First-principles data

zinc-blende GaP, Ge-on-P substitution, using elemental reference phases for the atomic chemical potentials; HSE06 (remark: not checked against measurements); formation energy with the Fermi level at midgap: 1.46 eV; lowest-formation-energy charge state at midgap: -1 e; formation energy at the VBM for charge state +1: 2.08 eV; formation energy at the VBM for charge state 0: 2.18 eV; formation energy at the VBM for charge state -1: 2.58 eV
HfO$_4$Zr [P2$_1$, No. 4], Al interstitial, ordered alloy, chemical potentials referenced to the elemental phases; rev-vdW-DF2 with HSE06 band edges (remark: a lower state may be missing; not checked against measurements); formation energy with the Fermi level at midgap: 0.34 eV; lowest-formation-energy charge state at midgap: 3 e
GaAl7N8 [Cm], Ti on Ga's site, an ordered alloy, with the pure elements as reservoirs; rev-vdW-DF2 with HSE06 band edges (remark: not checked against measurements); formation energy with the Fermi level at midgap: -1.53 eV; lowest-formation-energy charge state at midgap: 1 e
Si-I, substitutional S atom, using elemental reference phases for the atomic chemical potentials; rev-vdW-DF2 with HSE06 band edges (remark: not checked against measurements); formation energy with the Fermi level at midgap: 1.05 eV; lowest-formation-energy charge state at midgap: 1 e
GeSi$_3$ [P$\bar{4}$m2, No. 115], Al interstitial, ordered alloy, chemical potentials referenced to the elemental phases; rev-vdW-DF2 with HSE06 band edges (remark: a lower state may be missing; not checked against measurements); formation energy with the Fermi level at midgap: 2.48 eV; lowest-formation-energy charge state at midgap: 1 e
cubic O$_3$SrTi [Pm$\bar{3}$m, No. 221], Mo interstitial, using elemental reference phases for the atomic chemical potentials; r²SCAN with HSE06 band edges (remark: a lower state may be missing; an unsure finite-size correction; not checked against measurements); formation energy with the Fermi level at midgap: 1.55 eV; lowest-formation-energy charge state at midgap: 6 e
beta-N$_4$Si$_3$, In-on-Si substitution, using elemental reference phases for the atomic chemical potentials; HSE06 (remark: a lower state may be missing; not checked against measurements); formation energy with the Fermi level at midgap: 4.02 eV; lowest-formation-energy charge state at midgap: -1 e; formation energy at the VBM for charge state 0: 6.27 eV; formation energy at the VBM for charge state -1: 6.91 eV; formation energy at the VBM for charge state -3: 17.84 eV
cubic AsIn [F$\bar{4}$3m, No. 216], B interstitial, using elemental reference phases for the atomic chemical potentials; HSE06 (remark: a lower state may be missing; not checked against measurements); formation energy with the Fermi level at midgap: 3.41 eV; lowest-formation-energy charge state at midgap: 1 e; formation energy at the VBM for charge state +3: 3.00 eV; formation energy at the VBM for charge state +1: 3.19 eV